Computed values

Q: What does DFT (r2SCAN) give for a neutral vacancy on the H sublattice (V_{H}) in H6 Mg2 Ru1 (Fm-3m) (72-atom host supercell)?
A: The total magnetization of the cell is 1 μ_B and the largest atomic spin magnetic moment is 0.276 μ_B.

Q: What does DFT (PBEsol) give for Ti incorporated on the Mn sublattice (Ti_{Mn}) in CsCl-type MnPd (1-in-16 replacement) (remark: not the ground state)?
A: The electronic density of states near the Fermi level (within about 0.4 eV) is 0.675 states/eV per atom, the spin polarization near the Fermi level is -41.47 %, the total magnetization of the cell is 64.84 μ_B and the largest atomic spin magnetic moment is 3.969 μ_B.

Task: estimate the MACE-MPA-0 (machine-learned potential) result for the Hf1 Pd1 Si1(010) surface (P21/m) (d_slab = 3.9 Å).
Answer: surface energy 2.0 J/m^2

Q: What does DFT (r2SCAN) give for P incorporated on the As sublattice (P_{As}) (site 1 of 6) in ordered In0.625Ga0.375As (Pmm2) (1-in-16 replacement) (remark: doubtful)?
A: The substitutional energy is 0.0 eV.

Task: estimate the DFT (r2SCAN) result for S substituting for N (site 1 of 2) in Zr4AlN3 (P63/mmc) (1 in 18).
Answer: electronic density of states near the Fermi level (within about 0.4 eV) 0.286 states/eV per atom

Task: estimate the DFT (r2SCAN) result for Mg4 Zn3 (R-3).
Answer: a 12.35 Å and cell length c 5.745 Å

Task: estimate the r2SCAN+rVV10 result for Sn incorporated on the C sublattice (Sn_{C}) (site 1 of 3) in C3 Ge7 Si4 (Cm) (1-in-9 replacement).
Answer: electronic density of states near the Fermi level (within about 0.4 eV) 0.058 states/eV per atom

Q: What does hybrid DFT (HSE06) give for a neutral La vacancy in La3TlC (Pm-3m) (35-atom cell, from the pure elements) (remark: doubtful: it includes the strain energy of another functional's geometry)?
A: The E_f is 2.4 eV.

Task: estimate the vdW-DF3-opt1 result for a neutral vacancy on the Si sublattice (V_{Si}) (next to 3 Hf, 5 Si and 2 Ti) in ordered Hf0.5Ti0.5Ge0.25Si1.75 (C2) (24-atom host supercell).
Answer: electronic density of states near the Fermi level (within about 0.4 eV) 0.480 states/eV per atom

Q: What does DFT (r2SCAN) give for a neutral vacancy on the N sublattice (V_{N}) (site 1 of 6) in Hf1 N6 Nb1 Zr4 (P3m1) (36-atom host supercell)?
A: The electronic density of states near the Fermi level (within about 0.4 eV) is 0.339 states/eV per atom.

Task: estimate the r2SCAN+SOC result for Zr incorporated on the Ca sublattice (Zr_{Ca}) in Ca1 Cu1 In2 (Cmcm) (1-in-8 replacement) (remark: doubtful: it includes the strain energy of another functional's geometry).
Answer: substitutional energy 1.1 eV

Task: estimate the SOGGA result for a neutral Cd vacancy in Lu4PtCd (F-43m) (24-atom cell, from the pure elements) (remark: doubtful: it includes the strain energy of another functional's geometry).
Answer: E_f 2.2 eV

Task: estimate the PET-MAD-S 1.6 (machine-learned potential) result for Ga1 Si3 Ti4 Zn4 Zr4 (I222).
Answer: incompressibility 116 GPa

Task: estimate the DFT (PBEsol) result for BaSr2CrF8 (P-1).
Answer: atomic volume 16 A^3/atom

Q: What does DFT (PBEsol) give for Bi incorporated on the Sb sublattice (Bi_{Sb}) in Sb1 Sc4 Te3 (Cmmm) (1-in-4 replacement)?
A: The substitutional energy is 0.6 eV.

Q: What does HSEsol give for Al1 Ga2 P3 (Cc)?
A: The calculated VBM–CBM gap is 2.2 eV.

Q: What does HSEsol give for Bi substituting for Sb in Pd2InSb (P-6m2) (1 in 8)?
A: The electronic density of states near the Fermi level (within about 0.4 eV) is 0.386 states/eV per atom.

Q: What does hybrid DFT (HSE06) give for the (110) surface of YZr2Ga (Cmcm) (8.3 Å film)?
A: The calculated VBM–CBM gap is 0.0 eV.

Task: estimate the hybrid DFT (HSE06) result for Bi5 Sn2 Sr4 (P2/m) (remark: doubtful: it includes the strain energy of another functional's geometry).
Answer: formation energy from the elements -0.6 eV/atom

Task: estimate the r2SCAN+D3(BJ) result for a neutral Cs vacancy in CsVSe3 (C2221) (40-atom cell, from the pure elements) (remark: doubtful: it includes the strain energy of another functional's geometry).
Answer: E_f 3.9 eV

Task: estimate the DFT (PBEsol) result for the ordered Mg0.5Cd0.5Te(010) surface (Cm) (d_slab = 9.2 Å).
Answer: E_vac − E_CBM 3.6 eV

Q: What does DFT (PBEsol) give for Au1 Ca6 Zn5 (Cmmm)?
A: The lowest zone-center optical phonon frequency (negative if imaginary) is 41.24 cm^-1.

Q: What does MACE-MPA-0 (machine-learned potential) give for a neutral vacancy on the Te sublattice (V_{Te}) (site 3 of 8) in Be1 Cd2 Te8 Zn5 (R3m) (vs. pure elements, 48 atoms/cell)?
A: The E_f is 2.7 eV.

Q: What does DFT (PBEsol) give for the Co1 Ni3 Pt2(11-20) surface (P3m1) (d_slab = 5.3 Å)?
A: The E_vac − E_F is 4.9 eV.